First-principles data

optB88-vdW on rev-vdW-DF2 geometries run on clean rutile TiO2(110), ordered monolayer of the carboxylic acid C8H8O2 (R-COOH → RCOO* + H*, R = benzyl, H* on a surface anion) (remark: this kind of calculation missed its lab check; sensitive to the slab's thickness; at one density or more, not every molecule is bonded to the surface; at one density or more, protons moved, so the layer isn't quite the equation's product) finished: SAM packing density with the lowest energy per adsorbate (2.61 vs 3.49 vs 5.23) = 2.61 molecules/nm²
BEEF-vdW on rev-vdW-DF2 geometries run on adsorbate-free NiAl(110), ordered monolayer of the phosphonic acid C10H6F17O3P (R-PO(OH)2 → RPO3* + H2, R = 1H,1H,2H,2H-perfluorodecyl) (remark: this kind of calculation missed its lab check) finished: SAM packing density with the lowest energy per adsorbate (2.47 vs 2.89 vs 3.46) = 3.46 molecules/nm²
BEEF-vdW on rev-vdW-DF2 geometries run on clean tantalum (110) surface, ordered monolayer of the phosphonic acid C6H6F9O3P (R-PO(OH)2 → RPO3H* + ½ H2, R = 1H,1H,2H,2H-perfluorohexyl) (remark: this kind of calculation missed its lab check) finished: SAM packing density with the lowest energy per adsorbate (2.61 vs 3.26 vs 3.72) = 3.72 molecules/nm²
optB88-vdW on rev-vdW-DF2 geometries run on bare GaN(10-10), ordered monolayer of the phosphonic acid C11H26NO3P (R-PO(OH)2 → RPO3H* + H*, R = 11-aminoundecyl, H* on a surface anion) (remark: this kind of calculation missed its lab check; at one density or more, protons moved, so the layer isn't quite the equation's product) finished: SAM packing density with the lowest energy per adsorbate (2.43 vs 3.04 vs 4.06) = 3.04 molecules/nm²
optB88-vdW on rev-vdW-DF2 geometries run on adsorbate-free RuO2(110), ordered monolayer of the thiol C4H10S (R-SH → RS* + H*, R = butyl, H* on a surface anion) (remark: this kind of calculation missed its lab check; r2SCAN+rVV10's magnetism here may be an artefact; at one density or more, without spin, though the layer may be magnetic) finished: SAM packing density with the lowest energy per adsorbate (2.55 vs 3.4 vs 5.1) = 2.55 molecules/nm²